Computed values

Compound & Space group & System & Functional & Result & experiment \\
\hline
Mg$_{2}$PbSnSe$_{4}$ & P2/m, no. 10 & on the lattice of Mg2PbSnS4 & PBEsol & calculated electronic band gap 0.00 eV & - \\
Ca$_{4}$GaSb & P4/mmm, no. 123 & - & PET-MAD-S 1.6 (machine-learned potential) & bulk modulus B 32 GPa & - \\
RbK2NaBr4 & P2/m & +1.5% biaxial strain in the (001) plane & HSE03 & calculated electronic band gap 5.02 eV & - \\
hafnia (HfO$_{2}$) & Pmn2$_{1}$, no. 31 & +3.38% shear strain between [100] and [010] & PBEsol & static k value 20.9 & unstrained HfO2 (phase not stated): static permittivity 25 (bulk value) \\